Computed values

Compound, Space group, Case, Theory, Remark, Result
amorphous HfO2 with 6.7 F per nm², -, "surface Hf atom (bonded to 5 O and F, and to C of the adsorbate; 3.3 Å below the adsorbate-free surface's top heavy atom) beside intact adsorbed AlMe3, coverage 0.84 per nm²", r²SCAN on r²SCAN+rVV10 geometries, "one small patch, and a learned potential made the glass; the surface is metastable, as it has a lower form", "Hf Bader charge (ground state) 2.62 e; Hf Bader charge (core-hole state, incl. hole charge) 2.71 e"
hydroxylated (0001) slab of hexagonal La2O3 (OH coverage: 10.0 nm⁻²), -, "Hf atom (in C4H13HfN2O; bonded to O and 2 N, and to 3 O of the surface) of the adsorbed product of the step O-Hf(NMe2)3* + H2O → O-Hf(NMe2)2(OH)* + HNMe2 (earlier: Hf(NMe2)4 binds at O-H and loses NMe2 as HNMe2), adsorption density 0.83 nm⁻²", r²SCAN on r²SCAN+rVV10 geometries, "one of several forms of this termination; the surface is metastable, as it has a lower form; the product may have lower forms; a little less sure, as it converged slowly", "Hf Bader charge (core-hole state, incl. hole charge) 2.63 e; number of electrons gained by the adsorbate on core-hole formation from Bader analysis, which overestimates the charge transfer 0.38"
Hf interstitial in a-Ru70Ta30, -, "largest-void insertion with ionic relaxation, mean of the per-site values", r2SCAN, a learned potential made the glass, q_Bader(Hf) at the lowest-barrier saddle point 1.41 e; V_Bader(Hf) at the lowest-barrier saddle point 12.7 Å³; Hf magmom at the transition state of the easiest hop 0 μB; distance between Hf and the closest neighboring atom at the saddle point of the lowest-barrier jump 2.53 angstrom
substitutional hafnium on an zirconium site in a-Cu50Zr50, -, "mean across local environments, one per site", r2SCAN, a learned potential made the glass, Bader partial charge of hafnium 0.94 e; QTAIM atomic volume of Hf 17.7 Å³; magnetic moment of Hf 0 μB; minimum interatomic distance to Hf 2.71 angstrom
β-Ga2O3, C2/m, "Li-Hf pair (LiGa–HfGa), charge -1, on the Ga site with 6 O at 1.94 to 2.07 Å, atom: Hf with 6 O at 1.94 to 2.24 Å, part of the defect", r2SCAN, -, net Bader charge on Hf in the ground state 2.62 e
(-111)-oriented monoclinic ZrO2 after surface hydroxylation (4.5 × 10¹⁴ OH/cm² in bridging sites), -, "Hf atom (in C4H12HfN2; bonded to 2 N, and to 4 O of the surface) of the adsorbed product of the step O-H* + O-Hf(NMe2)3* → (O)2Hf(NMe2)2* + HNMe2 (earlier: Hf(NMe2)4 binds at O-H and loses NMe2 as HNMe2), adsorption density 0.75 nm⁻²", r²SCAN on r²SCAN+rVV10 geometries, the product may have lower forms, "Hf Bader charge (ground state) 2.45 e; Hf Bader charge (core-hole state, incl. hole charge) 2.52 e; number of electrons gained by the adsorbate on core-hole formation from Bader analysis, which overestimates the charge transfer 0.51"